Simulation summary

We ran SCAN on Cu2ZnSiSe2Te2 (Fmm2) (remark: doubtful: it includes the strain energy of another functional's geometry) and found that its formation energy is -0.29 eV atom⁻¹.
When TaRh (P2/m) is calculated with HSE06 (remark: doubtful: it includes the strain energy of another functional's geometry), the formation energy is -0.59 eV atom⁻¹.
We ran vdW-DF2 on Ta8AlGaGe2 (P422) and found that its formation energy is -0.10 eV atom⁻¹.
We ran r²SCAN on monoclinic ScAlTa2O8 (#10) and found that its formation energy is -3.32 eV atom⁻¹.